DFT results

| formula | symmetry | functional | K<sub>0</sub> [GPa] |
|---|---|---|---|
| C12H26S2 | P-1 | r2SCAN+rVV10 | 14 |
| SnThK<sub>2</sub>Te<sub>4</sub> | P2/m, monoclinic | r2SCAN+rVV10 | 29 |
| C36 Zn<sub>2</sub>Ta | - | DFT (r2SCAN) | 169 |
| Zn<sub>3</sub>MgSb<sub>3</sub> | R-3, rhombohedral | DFT (r2SCAN) | 42 |
| γ-NaAsSe<sub>2</sub> | - | r2SCAN+rVV10 | 21 |
| Ga<sub>2</sub>SrSe<sub>2</sub>S<sub>2</sub> | Cccm, orthorhombic | r2SCAN+rVV10 | 39 |
| CaIrSn | Pnma | DFT (r2SCAN) | 98 |
| Bi<sub>4</sub>La<sub>5</sub>Se | Immm, orthorhombic | r2SCAN+rVV10 | 56 |
| Sr4GaSn3 | Pmm2 | DFT (r2SCAN) | 36 |
| Pt<sub>4</sub>PdMgSb | P4/mmm, tetragonal | DFT (r2SCAN) | 180 |
| Ir<sub>2</sub>Bi<sub>2</sub>O<sub>7</sub> pyrochlore | - | DFT (r2SCAN) | 205 |
| Tl3Ca2UTe6 | C2/m | r2SCAN+rVV10 | 32 |
| Ti<sub>2</sub>MgS<sub>4</sub> | C2/m, monoclinic | DFT (r2SCAN) | 73 |
| RhCoMn<sub>2</sub>Ti<sub>2</sub>Ge<sub>2</sub> | P-4m2, tetragonal | DFT (r2SCAN) | 222 |
| Ba4Zn3F14 | P-62m | DFT (r2SCAN) | 70 |
| VTiGeC | P6<sub>3</sub>mc, hexagonal | DFT (r2SCAN) | 178 |
| FeBa<sub>3</sub>N<sub>3</sub> | P6<sub>3</sub>/m, hexagonal | DFT (r2SCAN) | 38 |
| AlNbZr<sub>2</sub> | Cmcm, orthorhombic | DFT (r2SCAN) | 118 |
| orthorhombic perovskite YLaO<sub>3</sub> | - | DFT (r2SCAN) | 144 |
| HfSr<sub>3</sub>Ge<sub>2</sub>O<sub>9</sub> | P-3m1, trigonal | DFT (r2SCAN) | 184 |
| MnBaSe<sub>2</sub> | P2<sub>1</sub>/c, monoclinic | r2SCAN+rVV10 | 36 |
| Cu<sub>3</sub>Si | C2/m, monoclinic | DFT (r2SCAN) | 161 |
| YLa<sub>3</sub>O | Pm-3m, cubic | r2SCAN+rVV10 | 55 |
| C<sub>12</sub>H<sub>12</sub>Br<sub>4</sub>CuN<sub>2</sub> | P-1, triclinic | r2SCAN+rVV10 | 11 |